DFT results

Calculations on Cd2SnGeN4 (space group Pmn21) with HSE yield a computed band gap of 0.96 eV. Calculations on rh-indium sesquioxide with HSE yield a computed band gap of 2.73 eV. When In2O3 (R-3c) is measured, the band gap is 3.0 eV (corundum type, approximate). Calculations on Cl$_2$KPSr$_2$ (space group P6$_3$/mmc, no. 194) with r²SCAN yield a computed band gap of 1.61 eV. Calculations on PdPtSe2 (space group P21/c) with HSE yield a computed band gap of 1.07 eV. With HSE, we obtain for InO$_6$Sc$_3$ (space group Ia-3, no. 206) a computed band gap of 4.67 eV. Calculations on Cs$_3$La$_4$O$_{21}$PbTa$_5$ (space group P1, no. 1) with HSE yield a computed band gap of 4.28 eV. Calculations on AlCa$_8$Ga$_{15}$O$_{32}$ (space group Pm, no. 6) with HSE yield a computed band gap of 5.19 eV. Calculations on MgNbO$_6$Ta (space group Cm, no. 8) with r2SCAN0 yield a computed band gap of 5.25 eV. With HSE, we obtain for BiNa$_4$Nb$_3$O$_{12}$ (space group R-3, no. 148) a computed band gap of 3.75 eV. With HSE, we obtain for Ba$_8$O$_{24}$Ru$_7$ (space group R-3m, no. 166) a computed band gap of 1.56 eV. With HSE, we obtain for Ag$_2$As$_4$Cu$_2$Na$_7$Tl (space group P1, no. 1) a computed band gap of 0.88 eV. With DD-r2SCANH with spin-orbit coupling, we obtain for GaGeO$_6$SrY (space group Pc, no. 7) a computed band gap of 5.84 eV.